{"formula": "HfZrO4", "sg": "Pc", "case": "Al on Zr's site next to Ti on Hf's site, an ordered alloy, in its lowest form at each charge", "xc": "r2SCAN", "remark": "not checked against measurements", "relaxation volume (charge -1, Fermi level at the valence band top) [Å³]": -4.8, "relaxation volume (charge -1, Fermi level at the conduction band bottom) [Å³]": -6.9, "slope of the formation energy with tensile biaxial strain in the (001) plane (charge -1, Fermi level at the valence band top) [meV/%]": 92, "slope of the formation energy with tensile strain under uniaxial stress along [100] (charge -1, Fermi level at the valence band top) [meV/%]": -23}
{"formula": "θ-Al2O3", "sg": "C2/m, no. 12", "case": "Mn interstitial, lowest-energy structure on the migration pathway", "xc": "PBEsol", "remark": "not checked against measurements", "relaxation volume (charge +2, Fermi level at the valence band top) [Å³]": 15.8, "relaxation volume (charge +2, Fermi level at the conduction band bottom) [Å³]": 30.2}
{"formula": "baddeleyite-type HfO2", "case": "F–Nb complex (F_O–Nb_Hf), lowest formation energy configuration for each q", "xc": "r2SCAN", "remark": "the pair may not be bound; not checked against measurements", "relaxation volume (charge +2, Fermi level at the valence band top) [Å³]": -3.5, "relaxation volume (charge +2, Fermi level at the conduction band bottom) [Å³]": -1.8, "slope of the formation energy with tensile biaxial strain in the (001) plane (charge +2, Fermi level at the valence band top) [meV/%]": 99, "slope of the formation energy with tensile strain under uniaxial stress along [100] (charge +2, Fermi level at the valence band top) [meV/%]": 94}
{"formula": "zinc-blende InP", "sg": "F-43m", "case": "Au on In's site, in its lowest form at each charge", "xc": "HSE06", "relaxation volume (charge -2, Fermi level at the valence band top) [Å³]": -6.1, "relaxation volume (charge -2, Fermi level at the conduction band bottom) [Å³]": -34.4, "slope of the formation energy with tensile biaxial strain in the (001) plane (charge -2, Fermi level at the valence band top) [meV/%]": 24, "slope of the formation energy with tensile strain under uniaxial stress along [110] (charge -2, Fermi level at the valence band top) [meV/%]": 12}
{"formula": "rhombohedral LaAlO3", "sg": "R-3c, no. 167", "case": "Si–vacancy complex (Si_Al–Va_La), lowest formation energy configuration for each q", "xc": "r2SCAN", "remark": "rough, as the host's stress is far from linear; not checked against measurements", "relaxation volume (charge -2, Fermi level at the valence band top) [Å³]": -6.9, "relaxation volume (charge -2, Fermi level at the conduction band bottom) [Å³]": -5.0, "slope of the formation energy with tensile biaxial strain in the (001) plane (charge -2, Fermi level at the valence band top) [meV/%]": 201, "slope of the formation energy with tensile strain under uniaxial stress along [100] (charge -2, Fermi level at the valence band top) [meV/%]": 45}
{"formula": "body-centered cubic Nb", "case": "substitutional Ta", "xc": "r2SCAN", "remark": "the same calculation in PBEsol missed its lab check", "relaxation volume [Å³]": 0.0, "slope of the formation energy with tensile biaxial strain in the (110) plane [meV/%]": 0, "slope of the formation energy with tensile strain under uniaxial stress along [100] [meV/%]": 0}
{"formula": "cubic Y2O3", "case": "Ca–Ge complex (Ca_Y–Ge_Y), lowest formation energy configuration for each q", "xc": "HSE06", "remark": "not checked against measurements", "relaxation volume (charge +1, Fermi level at the valence band top) [Å³]": -5.6, "relaxation volume (charge +1, Fermi level at the conduction band bottom) [Å³]": -1.0}
{"formula": "CoSi2", "sg": "Fm-3m, no. 225", "case": "Zr on Si's site near Si on Co's site", "xc": "r2SCAN", "relaxation volume (192-site supercell) [Å³]": 20.7, "distance from the defect atom to the nearest Co atom [Å]": 2.39, "Bader charge of the Zr defect atom [e]": 1.49}
{"formula": "beta-Si3N4", "sg": "P63/m", "case": "Ge on Si's site next to a vacancy of N, in its lowest form at each charge", "xc": "HSE06", "remark": "not checked against measurements", "relaxation volume (charge 0) [Å³]": 1.1}
{"formula": "cubic GaAs", "case": "As–C complex (As_Ga–C_As), lowest formation energy configuration for each q", "xc": "DD-r2SCAN", "relaxation volume (charge 0) [Å³]": -20.1, "slope of the formation energy with tensile biaxial strain in the (001) plane (charge 0) [meV/%]": 107, "slope of the formation energy with tensile strain under uniaxial stress along [110] (charge 0) [meV/%]": 53}
{"formula": "zinc-blende ZnS", "case": "Na–Na complex (Na_Zn–Na_Zn), lowest formation energy configuration for each q", "xc": "HSE06", "remark": "not checked against measurements", "relaxation volume (charge 0) [Å³]": 23.1, "slope of the formation energy with tensile biaxial strain in the (001) plane (charge 0, minimum over orientations) [meV/%]": -135, "slope of the formation energy with tensile biaxial strain in the (001) plane (charge 0, maximum over orientations) [meV/%]": 3, "slope of the formation energy with tensile strain under uniaxial stress along [110] (charge 0, minimum over orientations) [meV/%]": -73, "slope of the formation energy with tensile strain under uniaxial stress along [110] (charge 0, maximum over orientations) [meV/%]": 51}
{"formula": "cubic BAs", "case": "Be–vacancy complex (Be_B–Va_B), lowest formation energy configuration for each q", "xc": "DD-r2SCAN", "remark": "the spin is unsure; not checked against measurements", "relaxation volume (charge 0) [Å³]": 3.8, "slope of the formation energy with tensile biaxial strain in the (001) plane (charge 0, minimum over orientations) [meV/%]": -126, "slope of the formation energy with tensile biaxial strain in the (001) plane (charge 0, maximum over orientations) [meV/%]": 95, "slope of the formation energy with tensile strain under uniaxial stress along [110] (charge 0, minimum over orientations) [meV/%]": -69, "slope of the formation energy with tensile strain under uniaxial stress along [110] (charge 0, maximum over orientations) [meV/%]": 107}
{"formula": "C-type Sc2O3", "case": "F–vacancy complex (F_O–Va_O), lowest-energy structure on the migration pathway", "xc": "r2SCAN", "remark": "the pair may not be bound; a rival form or path lies close; not checked against measurements", "relaxation volume (charge +3, Fermi level at the valence band top) [Å³]": 5.2, "relaxation volume (charge +3, Fermi level at the conduction band bottom) [Å³]": 9.1}
{"formula": "quartz (SiO2)", "sg": "P3221, no. 154", "case": "Ga–H complex (Ga_Si–H_i), lowest formation energy configuration for each q", "xc": "HSEsol", "remark": "not checked against measurements", "relaxation volume (charge +1, Fermi level at the valence band top) [Å³]": 7.2, "relaxation volume (charge +1, Fermi level at the conduction band bottom) [Å³]": 23.9}
{"formula": "monoclinic Ga2O3", "case": "Fe–H complex (Fe_Ga–H_i), lowest formation energy configuration for each q", "xc": "HSE06", "remark": "the pair may not be bound; not checked against measurements", "relaxation volume (charge +2, Fermi level at the valence band top) [Å³]": 2.5, "relaxation volume (charge +2, Fermi level at the conduction band bottom) [Å³]": 17.4}
{"formula": "Si2N2O", "sg": "Cmc21", "case": "Al on Si's site next to interstitial H, in its lowest form at each charge", "xc": "HSEsol", "remark": "not checked against measurements", "relaxation volume (charge +1, Fermi level at the valence band top) [Å³]": 1.8, "relaxation volume (charge +1, Fermi level at the conduction band bottom) [Å³]": 11.2}